Calculations on the dissociation of adsorbed CH3OH into adsorbed CH2OH and H on the Rh(111) surface precovered with 1.9 MeCp ligands per nm² (1.57 nm² surface supercell) with harmonic transition-state theory on optB88-vdW//rev-vdW-DF2 (remark: the same calculation in rev-vdW-DF2 missed its lab check on clean surfaces' barriers) yield a log10 of the forward rate constant in s⁻¹ (200 °C) of 5.3, a log10 of the forward rate constant in s⁻¹ (300 °C) of 6.4, a log10 of the forward rate constant in s⁻¹ (400 °C) of 7.1 and a log10 of the backward rate constant in s⁻¹ (300 °C, per site at unit coverages) of 7.2.